Computed values

Formula; Symmetry; Theory; Mean interband ε2 from 800 to 2500 nm
Ca₂Rh₂AsP; Pmc2₁, No. 26; r²SCAN; 15
Na3Au2Sn4; C2/m; r²SCAN; 14
ZrNbMo; I4mm, No. 107; r²SCAN; 43
La2Ru3; Fdd2; r²SCAN; 46
LaPt₄Al; Cmmm, No. 65; r²SCAN; 45
YbRuIrGe₂; I4̄m2, No. 119; r²SCAN; 24
AgAu₂Zn; Imm2, No. 44; r²SCAN; 29
LaPtAs; I4₁md, No. 109; r²SCAN; 15